DFT results

At the r²SCAN level, BaAg2GaGe (space group P4/nmm) shows an absorption cross section per particle volume (C_abs/V) for a small sphere immersed in water, 400 to 700 nm of 31 μm²/μm³ and an absorption cross section per particle volume (C_abs/V) for a small sphere immersed in water, 700 to 1350 nm of 5.5 μm²/μm³.
According to r²SCAN, SrMgPt (space group P4/nmm) has a N(E_F) including spin-orbit coupling of 0.32 per eV per atom.
At the r²SCAN level, tetragonal BIrMgPd2 (space group No. 123) shows a plasma frequency of 1.50 eV, a square root of the mean-square Fermi velocity of 3.48 ×10⁵ m/s, a product of electrical resistivity ρ and carrier mean free path λ of 88.3 ×10⁻¹⁶ Ω m², a minimum plasma frequency of 1.40 eV, a maximum plasma energy ħω_p of 1.67 eV and a ρλ product along the best axis of 78.8 ×10⁻¹⁶ Ω m².
At the r²SCAN level, tetragonal Mg12Nd (space group No. 139) shows a spectral width of the indefinite-permittivity range of 0.00 eV and an average imaginary part of the interband relative permittivity (800–2500 nm) of 59.
At the r²SCAN level, monoclinic strontium pyrotantalate (space group No. 12) shows an average electron effective mass of 2.60 m0.
At the r²SCAN level, orthorhombic IO9PrV2 (space group No. 57) shows a Bader volume averaged over Pr sites of 16.6 Å³, a Bader volume averaged over V sites of 7.2 Å³, a Bader volume averaged over I sites of 15.2 Å³ and a Bader volume averaged over O sites of 15.5 Å³.
At the r2SCAN+rVV10 shifted to the HSE06 gap level, orthorhombic Cl2I2PdTl2 (space group No. 25) shows a refractive index along the a axis at 589 nm of 2.15, a refractive index n along [010] at λ = 589 nm of 2.61 and an index of refraction for c-polarized light (589 nm) of 2.43.
At the r2SCAN+rVV10 level, monoclinic La6P2Sb3Se (space group No. 12) shows an enthalpy of formation of -1.75 eV atom⁻¹.